First-principles data

Calculations on the GaHgSbTe (11-20) surface [R3m, rhombohedral] (4.4-Å-thick slab) with DFT-r2SCAN yield a calculated VBM–CBM gap of 1.41 eV.